First-principles data

HSE06 hybrid DFT run on NbSe (niobium monoselenide) (No. 187), cell parameters taken from NbS finished: lowest Γ-point phonon frequency excluding acoustic modes (imaginary reported as negative) = 331.8 cm⁻¹
HSE06 hybrid DFT run on RbIO3 (rubidium iodate) (No. 31) finished: lowest Γ-point phonon frequency excluding acoustic modes (imaginary reported as negative) = -25.31 cm⁻¹
rev-vdW-DF2 run on BaBi2Hf (No. 166) finished: lowest Γ-point phonon frequency excluding acoustic modes (imaginary reported as negative) = 71.15 cm⁻¹
r2SCAN meta-GGA run on CGeSi4 (No. 44), cell parameters taken from SnSi4C finished: lowest Γ-point phonon frequency excluding acoustic modes (imaginary reported as negative) = 129.8 cm⁻¹
MACE-MPA-0 (machine-learned potential) run on AgO2Pd (No. 47), (001) in-plane biaxial strain of -2% finished: lowest Γ-point phonon frequency excluding acoustic modes (imaginary reported as negative) = 98.26 cm⁻¹
DFT (PBEsol) run on Ag2BaMg (No. 166) finished: lowest Γ-point phonon frequency excluding acoustic modes (imaginary reported as negative) = 64.92 cm⁻¹
r2SCAN meta-GGA run on HgSSe4Zn4 (No. 119) finished: lowest Γ-point phonon frequency excluding acoustic modes (imaginary reported as negative) = 21.96 cm⁻¹
DFT-LDA run on TeF6 (tellurium(VI) fluoride) (No. 229), external pressure of 8 GPa finished: lowest Γ-point phonon frequency excluding acoustic modes (imaginary reported as negative) = -132.4 cm⁻¹
DFT (PBEsol) run on BaSrBi2O2Se3 (Cm) finished: lowest Γ-point phonon frequency excluding acoustic modes (imaginary reported as negative) = 49.72 cm⁻¹
r2SCAN meta-GGA run on Al3InSb4 (No. 25), uniaxial [100] strain of +0.8% finished: lowest Γ-point phonon frequency excluding acoustic modes (imaginary reported as negative) = 49.05 cm⁻¹, ⟨ε_∞⟩ = 11.15, mean long-wavelength refractive index = 3.339
r2SCAN meta-GGA run on Sc3Se2S (Immm), +2% uniaxial strain along [001], other dimensions held finished: lowest Γ-point phonon frequency excluding acoustic modes (imaginary reported as negative) = 98.67 cm⁻¹
r2SCAN meta-GGA run on MoTa2 (No. 63) finished: lowest Γ-point phonon frequency excluding acoustic modes (imaginary reported as negative) = 115.8 cm⁻¹
AM05 run on wurtzite CdS (P63mc), -1% uniaxial strain along [0001] finished: lowest Γ-point phonon frequency excluding acoustic modes (imaginary reported as negative) = 45.83 cm⁻¹
MACE-MPA-0 (machine-learned potential) run on AuIn2 (Fm-3m), +1% biaxial strain in the (110) plane, other dimensions held finished: lowest Γ-point phonon frequency excluding acoustic modes (imaginary reported as negative) = 100.5 cm⁻¹
PET-OMat-S (machine-learned potential) run on AlCTi2 (No. 166), under biaxial strain of -1.5% in the (11-20) plane, other dimensions fixed finished: lowest Γ-point phonon frequency excluding acoustic modes (imaginary reported as negative) = 188.6 cm⁻¹
r2SCAN meta-GGA run on HgSe2Zn (No. 160) finished: lowest Γ-point phonon frequency excluding acoustic modes (imaginary reported as negative) = 17.17 cm⁻¹
r2SCAN meta-GGA run on AgCuTi4 (No. 123) finished: lowest Γ-point phonon frequency excluding acoustic modes (imaginary reported as negative) = 93.70 cm⁻¹
MACE-MPA-0 (machine-learned potential) run on LaAuSi (P63/mmc) finished: lowest Γ-point phonon frequency excluding acoustic modes (imaginary reported as negative) = 34.57 cm⁻¹
PET-OMat-S (machine-learned potential) run on AsBaH (No. 11) finished: lowest Γ-point phonon frequency excluding acoustic modes (imaginary reported as negative) = 44.13 cm⁻¹
r2SCAN meta-GGA run on CsSe4TlY2 (No. 187), uniaxial [0001] strain of -0.5% finished: lowest Γ-point phonon frequency excluding acoustic modes (imaginary reported as negative) = 36.16 cm⁻¹, ⟨ε_∞⟩ = 5.937, mean long-wavelength refractive index = 2.437, birefringence n_∥ − n_⊥ relative to the optic axis = -0.079
r2SCAN meta-GGA run on Al2SSeTe (No. 9) finished: lowest Γ-point phonon frequency excluding acoustic modes (imaginary reported as negative) = 54.34 cm⁻¹
DFT (PBEsol) run on hexagonal titanium diboride finished: lowest Γ-point phonon frequency excluding acoustic modes (imaginary reported as negative) = 525.8 cm⁻¹
rVV10 run on MoS4Sn (No. 8), (100) in-plane biaxial strain of +1.5% finished: lowest Γ-point phonon frequency excluding acoustic modes (imaginary reported as negative) = 57.66 cm⁻¹
MACE-MPA-0 (machine-learned potential) run on Lu2O2Sb (No. 139) finished: lowest Γ-point phonon frequency excluding acoustic modes (imaginary reported as negative) = 32.76 cm⁻¹
DFT (PBEsol) run on AsB3PSb (No. 156), under biaxial strain of -2.25% in the (0001) plane, other dimensions fixed finished: lowest Γ-point phonon frequency excluding acoustic modes (imaginary reported as negative) = 101.6 cm⁻¹
HSE06 hybrid DFT run on CoGaRuZr (No. 216) finished: lowest Γ-point phonon frequency excluding acoustic modes (imaginary reported as negative) = 195.1 cm⁻¹
r2SCAN+D3(BJ) run on SSe5TiZr2 (No. 8) finished: lowest Γ-point phonon frequency excluding acoustic modes (imaginary reported as negative) = 49.09 cm⁻¹
DFT (PBEsol) run on BaIrO6Rh (No. 149), uniaxial [0001] strain of -1% finished: lowest Γ-point phonon frequency excluding acoustic modes (imaginary reported as negative) = 87.90 cm⁻¹
DFT (PBEsol) run on Mg2HfO4 (Fd-3m), at 16 GPa finished: lowest Γ-point phonon frequency excluding acoustic modes (imaginary reported as negative) = 132.2 cm⁻¹, average κ_L at 300 K = 22.22 W/(m K), average lattice thermal conductivity of the isotopically pure crystal at 300 K = 22.67 W/(m K)
PET-OMat-S (machine-learned potential) run on Hg3MgS2Se2 (No. 42) finished: lowest Γ-point phonon frequency excluding acoustic modes (imaginary reported as negative) = 25.44 cm⁻¹, average κ_L at 300 K = 0.642 W/(m K), average lattice thermal conductivity of the isotopically pure crystal at 300 K = 0.645 W/(m K)
DFT (PBEsol) run on MoB2 (Pmmn) finished: lowest Γ-point phonon frequency excluding acoustic modes (imaginary reported as negative) = 232.7 cm⁻¹, λ_ep = 0.220, electron MFP at 300 K = 17.00 nm
r2SCAN meta-GGA run on CdK2S4Sn (No. 82), external pressure of 1 GPa finished: lowest Γ-point phonon frequency excluding acoustic modes (imaginary reported as negative) = 57.24 cm⁻¹, ⟨ε_∞⟩ = 4.290, mean long-wavelength refractive index = 2.071, birefringence n_∥ − n_⊥ relative to the optic axis = -0.110